{"compound": "3C-carborundum", "system": "point defect Li_Si, neutral charge state, spin moment 3 μ_B, defect density 1×10²⁰ cm⁻³", "method": "HSE06 (partly with r2SCAN force constants) + T-matrix and Boltzmann transport", "remark": "the same calculation in r2SCAN missed its lab check; leaves out scattering by the defect's spin or reorientation; the change in the bonds probably reaches beyond the atoms calculated; from a small supercell, whose images affect the defect strongly", "mean inverse phonon lifetime at 2 THz from the defect mass difference alone [ns⁻¹]": 0.036, "mean inverse phonon lifetime at 3 THz from the defect mass difference alone [ns⁻¹]": 0.18, "mean inverse phonon lifetime at 4 THz from the defect mass difference alone [ns⁻¹]": 0.58, "mean inverse phonon lifetime at 6 THz from the defect mass difference alone [ns⁻¹]": 2.9, "mean inverse phonon lifetime at 8 THz from the defect mass difference alone [ns⁻¹]": 11, "mean inverse phonon lifetime at 12 THz from the defect mass difference alone [ns⁻¹]": 72}
{"compound": "IGZO", "space_group": "#160", "system": "point defect La_Ga, ordered approximant, 1×10²⁶ neutral defects/m³", "method": "PBEsol (partly with r2SCAN force constants) + T-matrix and Boltzmann transport", "remark": "the same calculation in r2SCAN missed its lab check; the real, disordered material conducts heat much less well", "mean inverse phonon lifetime at 0.5 THz from the defect mass difference alone [ns⁻¹]": 0.0062, "mean inverse phonon lifetime at 1 THz from the defect mass difference alone [ns⁻¹]": 0.10, "mean inverse phonon lifetime at 1.5 THz from the defect mass difference alone [ns⁻¹]": 0.63, "mean inverse phonon lifetime at 2 THz from the defect mass difference alone [ns⁻¹]": 2.3, "mean inverse phonon lifetime at 3 THz from the defect mass difference alone [ns⁻¹]": 6.7, "mean inverse phonon lifetime at 4 THz from the defect mass difference alone [ns⁻¹]": 38}
{"compound": "monoclinic gallia", "system": "point defect Zr_Ga, octahedral Ga site, +1 charge state, free-carrier scattering neglected, defect concentration 1×10²⁰ cm⁻³", "method": "HSE06 (partly with r2SCAN force constants) + T-matrix and Boltzmann transport", "remark": "the same calculation in r2SCAN missed its lab check on dopants that give free carriers", "mean inverse phonon lifetime at 1.5 THz from the defect mass difference alone [ns⁻¹]": 0.044, "mean inverse phonon lifetime at 2 THz from the defect mass difference alone [ns⁻¹]": 0.18, "mean inverse phonon lifetime at 3 THz from the defect mass difference alone [ns⁻¹]": 1.3, "mean inverse phonon lifetime at 4 THz from the defect mass difference alone [ns⁻¹]": 8.5, "mean inverse phonon lifetime at 6 THz from the defect mass difference alone [ns⁻¹]": 5.6}
{"compound": "α-aluminium oxide", "system": "point defect Sb_Al, neutral charge state, defect density 1×10²⁰ cm⁻³", "method": "r2SCAN + T-matrix and Boltzmann transport", "remark": "this method missed its lab check", "mean inverse phonon lifetime at 2 THz from the defect mass difference alone [ns⁻¹]": 1.2, "mean inverse phonon lifetime at 3 THz from the defect mass difference alone [ns⁻¹]": 11, "mean inverse phonon lifetime at 4 THz from the defect mass difference alone [ns⁻¹]": 100, "mean inverse phonon lifetime at 6 THz from the defect mass difference alone [ns⁻¹]": 150, "mean inverse phonon lifetime at 8 THz from the defect mass difference alone [ns⁻¹]": 78, "mean inverse phonon lifetime at 12 THz from the defect mass difference alone [ns⁻¹]": 43}